Computed values

PtRh2 (I4/mmm) / HSE12+SOC / DOS within ~0.2 eV of EF 0.890 states/eV per atom / mean carrier speed at the Fermi energy 5.825 10⁵ m/s
CaAlSb (I4/mmm) / MS-PBEl / DOS within ~0.2 eV of EF 0.447 states/eV per atom